Simulation summary

H2O2-mediated Sc-N cleavage of cluster ScCl2(H2O)-NHSc(OH)2(H2O) (modelling ScN) in aqueous solution, O-O bond kept, 3 additional explicit waters, etchant concentration 1 mol/L, via initial coordination of the entering group to the metal by r2SCAN-D4/SMD//B3LYP-D4 (remark: this method missed its lab check; includes the metal's uptake of water; the metal may hold too few waters; forms with a further bridge, which can be much lower, were left out) => Gibbs free energy of association of the separated reactants into the reactant complex at 25 °C -83.9 kJ mol⁻¹, relative Gibbs energy of TS1 (Sc-O formation, 25 °C, separated reactants taken as zero) -69.7 kJ mol⁻¹, ΔG of the first intermediate (bond unbroken, new non-aqua ligand on the metal) vs. separated reactants at 25 °C -99.5 kJ mol⁻¹, G_rel of intermediate 2 after coordination of a new non-water ligand to the metal and before bond cleavage (25 °C, reference: separated reactants) -110.0 kJ mol⁻¹, relative Gibbs energy of the post-reaction complex (25 °C, separated reactants as zero) -184.5 kJ mol⁻¹
amorphous In-Ga oxide (In:Ga = 1:1), Ga atom (bonded to 4 O; 3.60 Å from the defect) at an O vacancy with one H 2.1 Å away (charge -1; as H on metal; the missing O was bonded to 3 Ga; the metals nearest to the vacant site are Ga at 1.7 Å, In at 1.7 Å, Ga at 2.7 Å, Ga at 3.3 Å and Ga at 3.4 Å) by LAK on r2SCAN geometries (remark: such values missed their lab check; a learned potential made the glass; metals trap two of the electrons, and in HSE06 such forms are almost never as stable as charge +1; includes a lasting rearrangement of the glass) => gallium-71 quadrupolar coupling C_Q 14.1 MHz